Computed values

Crystal, System, Method, Remark, Result
otherwise H-covered 4H-SiC(11-20), "reaction BH2* → BH* + H* (decomposition of an adsorbed fragment; the group's H moves to a surface C atom that is bonded to its site) at two bonded surface atoms (Si-BH2 and bare C), 1.07 nm² cell", RPBE//r2SCAN+rVV10, r2SCAN+rVV10 missed its lab check on barriers; other bonds change too; the surface rearranged as it relaxed, activation energy from the start of the reaction path 1.84 eV; reverse reaction barrier 0.97 eV
amorphous SiBCN with 8 at.% H (Si28B24N54C8H10 model), "reaction B-C + HF → B-F + H-C of one molecule with one B-C bond, at the bond with the most stable TS found", rev-vdW-DF2 on r2SCAN+rVV10 geometries, "barely checked against measurements; the glass is a bond-switching model; this glass's gap and easiest reactions may be those of defects; probably about 0.2 eV too low, to judge by coupled cluster on molecules; the molecule may have easier ways to react", activation energy relative to the molecule's lowest-energy state next to the bond 0.91 eV
"alpha-cristobalite SiO2 (101) surface, single silanol coverage 4.9 /nm²", "reaction O-SiH3* + NH3 → O-SiH2(NH2)* + H2 (co-reactant's ligand exchange; following O-H* + SiH3(NiPr2) → O-SiH3* + HNiPr2; the grafted Si is bonded to one O of the surface), 1.63 nm² slab cell", rev-vdW-DF2//r2SCAN+rVV10, r2SCAN+rVV10 missed its lab check on barriers; a higher saddle may lie on the way, "activation barrier relative to the adsorbed state 1.23 eV; saddle-point energy relative to the separated reactants 0.53 eV; energy barrier of the reverse surface reaction, from adsorbed products 1.48 eV"
"SiO2 (amorphous, Si:OH = 6:1, model formula Si36O75H6)", "reaction Si-OH + NH3 → Si-NH2 + H2O of one molecule with one Si-OH bond, one site selected for a low-lying product, d(Si–O) = 1.62 Å, ∠Si–O–H = 114°, attacked Si with 4 O neighbors, leaving O with 1 H and 1 Si", r2SCAN on r2SCAN+rVV10 geometries, "barely checked against measurements; the glass is a bond-switching model; other bonds change too; probably about 0.2 eV too low, to judge by coupled cluster on molecules; the highest of 2 saddles; includes the molecule's move from another atom, where it may react more easily", activation energy relative to the molecule's lowest-energy state next to the bond 1.71 eV
bare Co(0001), "reaction MoO2Cl* → MoO2* + Cl* (further dissociation; following MoO2Cl2 → MoO2Cl* + Cl*; the grafted Mo is bonded to four Co of the surface), 0.84 nm² cell", rev-vdW-DF2//r2SCAN+rVV10, not checked against measurements, activation energy barrier (E_a) 0.69 eV; reverse reaction barrier 0.06 eV
"Ru(0001), with a quarter layer of O in hcp hollows (2×2)", "reaction MoOCl4 → MoCl4* + O*, 1.01 nm² cell", optB88-vdW//r2SCAN+rVV10, r2SCAN+rVV10 missed its lab check on barriers; a higher saddle may lie on the way, activation energy from the adsorbed state 0.75 eV; E_TS − E(separated reactants) -2.22 eV
Si(100)-(2×1) surface with every surface dimer terminated by one Cl per atom, "etch step (*Si)2(*SiCl)Si• + BCl3(g) → (*Si)2(*SiCl)SiCl + BCl2(g) (the dangling bond taking Cl from BCl3), lateral cell area of 1.18 nm²", HSE06-D3(BJ)//r2SCAN+rVV10, this method missed its lab check on barriers; semilocal DFT tends to lower or remove radicals' barriers, "activation barrier relative to the adsorbed state 1.15 eV; transition-state energy vs. reactants at infinite separation 0.77 eV; transition-state energy relative to the adsorbed products 0.13 eV; maximum energy climb along the path through desorption, from any state to a later one 1.29 eV"
amorphous Al2SiO5, "reaction Si-O + NH3 → Si-NH2 + H-O of one molecule with one Si-O bond, at one 1.57 Å bond picked for a low transition state, with the attacked Si bonded to 4 O, and the leaving O to 1 Si and 1 Al at an angle of 147° to the bond", r2SCAN on r2SCAN+rVV10 geometries, "barely checked against measurements; a learned potential made the glass; other bonds change too; probably about 0.2 eV too low, to judge by coupled cluster on molecules; the search is unsure in glasses with a metal; includes the molecule's move from another atom, where it may react more easily; the attacked bond doesn't fully break", activation energy relative to the molecule's lowest-energy state next to the bond 1.48 eV
amorphous hydrogenated silicon carbonitride (a-SiCN:H) containing 39 at.% hydrogen (Si36N22C28H54 model), "reaction Si-H + HBr → Si-Br + H2 of one molecule with one Si-H bond, at the bond with the most stable TS found", PBE0-D3(BJ) on r2SCAN+rVV10 geometries, "barely checked against measurements; the glass is a bond-switching model; probably about 0.2 eV too low, to judge by coupled cluster on molecules", activation energy relative to the molecule's lowest-energy state next to the bond 0.72 eV
"otherwise H-covered Si(001)-2×1, with one Ge atom in the nearest like top site that isn't bonded to the site", "reaction Cl* + H* → HCl(g) (recombinative desorption) at neighbouring atoms of two dimers in one row (Si-Cl and Si-H), 2.36 nm² cell", r2SCAN+rVV10, this method missed its lab check on barriers; a lower path may exist; the saddle may be that of another motion, "activation energy barrier (E_a) 3.16 eV; energy barrier of the reverse surface reaction, from adsorbed products 0.04 eV; overall barrier height, largest energy difference between any state and a later, higher one, counting desorption 3.16 eV"
"bare WC(0001), ending in W", "reaction [C6H5N]H* + Ru(EtCp)2 → [C6H5N]Ru(EtCp)* + EtCpH (Ru(EtCp)2 = bis(ethylcyclopentadienyl)ruthenium) at a full inhibitor layer of aniline (bound by aniline → C6H6N* + ½ H2; 3.4 per nm²), lateral cell area: 0.88 nm²", r2SCAN+rVV10, not checked against measurements; crowded by its periodic images, activation energy from the adsorbed state 2.35 eV
InGaZnO4 (amorphous), "reaction Zn-O + H2O → Zn-OH + H-O of one molecule with one Zn-O bond, attack on Zn with 4 O ligands, at one bond of length 1.97 Å selected for a low TS, leaving O attached to 2 Zn and 2 In at 84°, 113° and 166° relative to the bond", r2SCAN on r2SCAN+rVV10 geometries, "barely checked against measurements; a learned potential made the glass; other bonds change too; probably about 0.2 eV too low, to judge by coupled cluster on molecules; the search is unsure in glasses with a metal; includes the molecule's move from another atom, where it may react more easily; the attacked bond doesn't fully break", activation energy relative to the molecule's lowest-energy state next to the bond 0.28 eV
clean (110) facet of W, "reaction pyridine → C5H4N* + H* (by C-H scission), lateral cell area: 1.13 nm²", optB88-vdW//r2SCAN+rVV10, r2SCAN+rVV10 missed its lab check on barriers, activation energy from the adsorbed state 0.75 eV; E_TS − E(separated reactants) -1.87 eV
(100) germanium with a 2×1 dimer reconstruction and every dimer atom singly H-terminated, "etch step (*Ge)2(*GeH)GeH + HF(g) + H2O(g) → (*Ge)2(*GeH)GeF + H2(g) + H2O(g) (HF replacing H, with H2O as the proton's relay), periodic slab with a lateral area of 1.28 nm²", rev-vdW-DF2//r2SCAN+rVV10, r2SCAN+rVV10 missed its lab check on barriers, "activation barrier relative to the adsorbed reactants 1.27 eV; relative TS energy (separated reactants = 0) 0.53 eV; backward activation energy E_a,b (adsorbed products as reference) 1.41 eV"
bare TiN(100), "reaction GaMe3 → C3H8Ga* + H* (by C-H scission, with the H going to the surface's N; GaMe3 = trimethylgallium), 1.16 nm² cell", RPBE//r2SCAN+rVV10, r2SCAN+rVV10 missed its lab check on barriers, activation energy from the adsorbed state 1.39 eV; E_TS − E(separated reactants) 1.50 eV
Nb(110) with 0.8 F/nm² on the terrace, "etch step *NbF + *F → NbF2(g) (the Nb is an adatom, and takes F from the terrace), lateral cell area of 1.23 nm²", RPBE//r2SCAN+rVV10, not checked against measurements; a higher saddle may lie on the way, forward activation energy 0.37 eV; transition-state energy relative to the adsorbed products 0.87 eV
amorphous WO3 with 4.1 OH per nm² (a model of tungsten's native oxide), "reaction Ru(dmpd)2 → C14H21Ru* + H* (by C-H scission; Ru(dmpd)2 = bis(2,4-dimethylpentadienyl)ruthenium), 1.46 nm² cell", HSE06-D3(BJ)//r2SCAN+rVV10, r2SCAN+rVV10 missed its lab check on barriers; a higher saddle may lie on the way; an unconfirmed saddle; one patch of a glass that a learned potential made, activation energy from the adsorbed state 2.02 eV
clean GaP(001)-(2×4) with surface heterodimers, "reaction PH3(g) → PH2* + H* (dissociative adsorption; PH2 goes to the Ga atom and H to the P atom) at the two atoms of one dimer (bare Ga and bare P), 2.36 nm² slab cell", ωB97M-V//r2SCAN+rVV10, r2SCAN+rVV10 missed its lab check on barriers, activation barrier relative to the adsorbed state 1.25 eV; saddle-point energy relative to the separated reactants 0.62 eV; reverse reaction barrier 1.54 eV
bare β-Si3N4(0001) surface, "reaction Hf(NEtMe)4 → Hf(NEtMe)3* + NEtMe* (dissociative adsorption), 1.50 nm² slab cell", r2SCAN+rVV10, this method missed its lab check on barriers, activation barrier relative to the adsorbed state 1.11 eV; saddle-point energy relative to the separated reactants -5.00 eV
"Cu2O(100) surface bearing 5.6 bridging OH groups per nm², representing the native oxide of copper", "reaction BuPO3H2 → O2P(OH)Bu* + H* (by O-H scission; BuPO3H2 = butylphosphonic acid), lateral cell area: 1.43 nm²", HSE06-D3(BJ)//r2SCAN+rVV10, r2SCAN+rVV10 missed its lab check on barriers; a lower path may exist, activation energy from the adsorbed state 0.71 eV; E_TS − E(separated reactants) -0.98 eV
Ta2O5 (amorphous), "reaction Ta-O + H2 → Ta-H + H-O of one molecule with one Ta-O bond, at the bond with the most stable TS found", PBE0-D3(BJ) on r2SCAN+rVV10 geometries, "barely checked against measurements; a learned potential made the glass; probably about 0.2 eV too low, to judge by coupled cluster on molecules; the search is unsure in glasses with a metal; reducing the cations instead may be far more favourable; the attacked bond doesn't fully break", activation energy relative to the molecule's lowest-energy state next to the bond 0.76 eV
clean (110) facet of Mo, "reaction C4H7O* → C3H7* + CO* at a full inhibitor layer of butanoic acid (bound by nPrCOOH → C4H7O* + O* + ½ H2; 3.9 per nm²), lateral cell area: 1.54 nm²", rev-vdW-DF2//r2SCAN+rVV10, r2SCAN+rVV10 missed its lab check on layers' densities and losses, kinetic barrier 1.41 eV
hydroxylated α-Al2O3(0001) surface (15.3 bridging OH nm⁻²), "reaction O-H* + (O)2AlMe* → (O)3Al* + CH4 (later ligand exchange; following O-H* + AlMe3 → O-AlMe2* + CH4 and then O-H* + O-AlMe2* → (O)2AlMe* + CH4; the grafted Al is bonded to one Al, two O and one OH of the surface), 1.37 nm² slab cell", HSE06-D3(BJ)//r2SCAN+rVV10, r2SCAN+rVV10 missed its lab check on barriers, activation energy barrier (E_a) 2.07 eV
clean InAs(110), "reaction Ga(CH3)3(g) → Ga(CH3)2* + CH3* (dissociative adsorption; Ga(CH3)2 goes to the As atom and CH3 to the In atom) at two bonded surface atoms (bare In and bare As), 1.57 nm² cell", r2SCAN+rVV10, this method missed its lab check on barriers, "activation barrier relative to the adsorbed state 0.41 eV; saddle-point energy relative to the separated reactants -0.65 eV; reverse reaction barrier 0.50 eV; overall reaction barrier, maximum energy rise from any state to a subsequent state 0.41 eV"
"native oxide of molybdenum, modeled as amorphous MoO3 with 4.1 OH per nm²", "reaction O-H* + hexyne → O-(hexyne·H)* (hexyne = 3-hexyne), lateral cell area: 1.46 nm²", r2SCAN+rVV10, this method missed its lab check on barriers; one patch of a glass that a learned potential made, activation energy from the adsorbed state 0.76 eV; E_TS − E(separated reactants) 0.16 eV
clean germanium (001) surface with a 2×1 reconstruction, "reaction GeH4(g) → GeH3* + H* (dissociative adsorption; GeH3 goes to the Sn atom and H to the Ge atom) at the two atoms of one dimer (bare Ge and bare Sn), 2.56 nm² slab cell", r2SCAN+rVV10, this method missed its lab check on barriers; the saddle covers only part of the step, activation barrier relative to the adsorbed state 0.48 eV; saddle-point energy relative to the separated reactants 0.06 eV
"GaAs(110), with one OH on each top Ga and one H on each top As", "etch step *Ga + *OH + HF(g) → *Ga-F + H2O(g) (HF turning OH into H2O), 1.35 nm² cell", HSE06-D3(BJ)//r2SCAN+rVV10, "not checked against measurements; the surface is metastable, as it has a lower form", "activation barrier relative to the adsorbed state 0.41 eV; transition-state energy vs. reactants at infinite separation -0.44 eV; transition-state energy relative to the adsorbed products 0.38 eV; maximum energy climb along the path through desorption, from any state to a later one 0.50 eV"
hydroxylated m-ZrO2(001) (7.5 bridging OH nm⁻²), "reaction O-Hf(NEtMe)3* + H2O → O-Hf(NEtMe)2(OH)* + HNEtMe (co-reactant's ligand exchange; following O-H* + Hf(NEtMe)4 → O-Hf(NEtMe)3* + HNEtMe; the grafted Hf is bonded to two O and one OH of the surface), 1.07 nm² slab cell", ωB97M-V//r2SCAN+rVV10, r2SCAN+rVV10 missed its lab check on barriers; a higher saddle may lie on the way; the barrier may be largely the molecule's release from another site, "activation barrier relative to the adsorbed state 0.83 eV; saddle-point energy relative to the separated reactants -0.11 eV; energy barrier of the reverse surface reaction, from adsorbed products 1.20 eV"
InP(001)-2×2:H, "reaction SiH4(g) + H* → SiH3* + H2(g) (exchange with a surface group; the molecule's H atom bonds to the surface group's H atom, and the rest of the molecule stays on the surface) at a surface P atom, one H per dimer, 1.39 nm² cell", HSE06-D3(BJ)//r2SCAN+rVV10, not checked against measurements, "activation barrier relative to the adsorbed state 1.59 eV; saddle-point energy relative to the separated reactants 1.19 eV; energy barrier of the reverse surface reaction, from adsorbed products 0.98 eV; overall barrier height, largest energy difference between any state and a later, higher one, counting desorption 1.59 eV"
unpassivated NiO(100) surface, "etch step CF4(g) → CF3 (on 1 Ni and 1 O) + F (on 1 Ni) (CF4 breaking its C-F bond), lateral cell area of 1.38 nm²", HSE06-D3(BJ)//r2SCAN+rVV10, not checked against measurements; its electronic state is in doubt; no Hubbard U, "activation barrier relative to the adsorbed state 3.50 eV; transition-state energy vs. reactants at infinite separation 3.30 eV; E_a,rev 3.34 eV; overall activation energy, taken as the largest climb from any state to a later one 3.56 eV"
clean silicon (001) 2×1 surface with one antimony atom in the nearest like top-layer site not bonded to the site, "reaction AsH3(g) → AsH2* + H* (dissociative adsorption) at the two atoms of one dimer (bare Si and bare Si), 2.36 nm² slab cell", r2SCAN+rVV10, this method missed its lab check on barriers, activation barrier relative to the adsorbed state 0.54 eV; saddle-point energy relative to the separated reactants -0.40 eV; reverse reaction barrier 2.17 eV
otherwise H-passivated Si(001)-2×1 surface, "reaction Si2H6(g) → SiH3* + SiH3* (dissociative adsorption; SiH3 goes to the Si atom and SiH3 to the Ga atom) at the two atoms of one dimer (bare Si and bare Ga), 2.36 nm² slab cell", HSE06-D3(BJ)//r2SCAN+rVV10 with a ωB97M-V cluster correction, r2SCAN+rVV10 missed its lab check on barriers, "activation barrier relative to the adsorbed state 0.65 eV; saddle-point energy relative to the separated reactants 0.15 eV; overall reaction barrier, maximum energy rise from any state to a subsequent state 0.65 eV"